r2SCAN gives HfSr2O4 [P42/ncm] a depth of the self-trapped hole's level of 1.90 eV, a hole self-trapping energy of 0.74 eV and a depth of the level of a hole self-trapped on O of 1.90 eV.
r2SCAN predicts that CaTe2O5 [P21/c] has a depth of the self-trapped hole's level of 1.91 eV and a hole self-trapping energy of 0.779 eV.
r2SCAN gives InLiO2 [I41/amd] a depth of the self-trapped hole's level of 1.32 eV and a hole self-trapping energy of 0.249 eV.
r2SCAN gives AlMg2AsN4 [Pmn21] a depth of the self-trapped hole's level of 0.74 eV and a hole self-trapping energy of 0.29 eV.
r²SCAN+rVV10 predicts that Mg3Se2S [Cc] has a depth of the self-trapped hole's level of 0.61 eV and a hole self-trapping energy of 0.173 eV.
r2SCAN predicts that Th3CeO8 [R-3m] has a depth of the self-trapped hole's level of 1.33 eV, a hole self-trapping energy of 0.36 eV and a depth of the level of a hole self-trapped on O of 1.33 eV.
r2SCAN gives Zn2SiS4 [I-42m] a depth of the self-trapped hole's level of 0.78 eV and a hole self-trapping energy of 0.087 eV.
r2SCAN predicts that defect chalcopyrite CdGa2S4 [I-4] has a depth of the self-trapped hole's level of 0.97 eV and a hole self-trapping energy of 0.20 eV.
r2SCAN gives Na2Te4O9 [P-1] a depth of the self-trapped hole's level of 1.66 eV and a hole self-trapping energy of 0.607 eV.
r2SCAN predicts that MoLiSbO6 [Pna21] has a depth of the self-trapped hole's level of 2.15 eV and a hole self-trapping energy of 0.775 eV.
r2SCAN gives farringtonite Mg3P2O8 [P21/c] a depth of the self-trapped hole's level of 2.79 eV and a hole self-trapping energy of 1.017 eV.
r2SCAN predicts that Bi2MgSnO6 [R3] has a depth of the self-trapped hole's level of 1.38 eV and a hole self-trapping energy of 0.57 eV.
r²SCAN+rVV10 predicts that Zn(IO3)2·2H2O [P-1] has a depth of the self-trapped hole's level of 2.02 eV and a hole self-trapping energy of 0.529 eV.
r²SCAN+rVV10 predicts that RbSH [I4/m] has a depth of the self-trapped hole's level of 1.88 eV and a hole self-trapping energy of 0.41 eV.
r2SCAN gives KSrVO4 [Pnma] a depth of the self-trapped hole's level of 2.25 eV, a hole self-trapping energy of 0.76 eV and a depth of the level of a hole self-trapped on O of 2.25 eV.
r2SCAN gives Ca3TeO6 [P21/c] a depth of the self-trapped hole's level of 1.92 eV and a hole self-trapping energy of 0.73 eV.